Simulation summary

gaseous Rh(tfac)3, tfac: trifluoroacetylacetonato by PBE0-D3(BJ) → coordination bond length Rh-O, central atom to ligand 1.988 Å, IAO atomic charge at the Rh center 1.24 e, Bader charge of the central Rh atom 1.54 e
gaseous Rh(hfac)(cod), name: (1,5-cyclooctadiene)(hexafluoroacetylacetonato)rhodium by ωB97X-D3(BJ) → distance between the central Rh atom and a coordinating O atom 2.069 Å, distance from the Rh centre to the nearest ligand C atom 2.094 Å, longest Rh–C distance from the central atom to a ligand 2.110 Å, O–Rh–O angle 90 deg, O-Rh-cod angle 135 degrees